Simulation summary

- KAlS2 (potassium aluminum sulfide) (space group P-4m2): r2SCAN formation energy -1.33 eV per atom
- PtB2O4 (space group C2/c): r2SCAN+rVV10 formation energy -1.70 eV per atom
- Ta4Si3GeS4 (space group I-42m): rVV10 formation energy -0.54 eV per atom
- Sn5Ge2Si3 (space group R3m): optB88-vdW (remark: doubtful: it includes the strain energy of another functional's geometry) formation energy 0.18 eV per atom
- MgIn2S4 (space group I-4): r2SCAN+D3(BJ) (remark: doubtful: it includes the strain energy of another functional's geometry) formation energy -1.07 eV per atom
- Cs2Au2Se3S (space group Amm2): HSE06 formation energy -0.65 eV per atom
- Cu2HgGeS2Te2 (space group Fmm2): PET-MAD-S 1.6 (machine-learned potential) formation energy -0.23 eV per atom
- Ca-Au compound CaAu5 (space group P6/mmm): r2SCAN formation energy -0.43 eV per atom
- NiSbTe (space group Pmn21): HSE06 formation energy -0.27 eV per atom
- Na2BaO2 (sodium barium oxide) (space group P-3m1): r2SCAN formation energy -1.96 eV per atom
- La2Al2Te (lanthanum aluminum telluride) (space group R-3m): PBEsol formation energy -0.94 eV per atom
- Mn-Au compound MnAu2 (space group I4/mmm): TM formation energy -0.11 eV per atom
- Zn2SbBr (space group P-4m2): r2SCAN formation energy -0.41 eV per atom
- Ba2SrTeS2 (space group Cm): r2SCAN formation energy -2.28 eV per atom
- SnCSi6 (space group Pmm2): LDA formation energy 0.25 eV per atom
- KNaMg2Ge4O10F2 (space group C2/m): SOGGA11 (remark: doubtful: it includes the strain energy of another functional's geometry) formation energy -1.89 eV per atom